DFT results

Within DD-r²SCAN, F on C's site next to interstitial O in 4H-SiC (P63mc) (in its lowest form at each charge) (remark: not checked against measurements) is found to have an algebraically smallest eigenvalue of Pij, the elastic dipole tensor, in the 0 charge state (positive if the crystal expands) of 9.6 eV, a P2 (q = 0), elastic dipole tensor eigenvalue with P1 ≤ P2 ≤ P3 (positive for expansion) of 13.0 eV and a largest principal value of the elastic dipole tensor in charge state 0 (positive for lattice expansion) of 24.2 eV.